We ran r²SCAN on CsTb2CuSe4 (space group Cmcm) and found that its formation energy from the elements is -1.75 eV/atom.
We ran r²SCAN on Li2AgAsS4 (space group I-42m) and found that its formation energy from the elements is -0.69 eV/atom.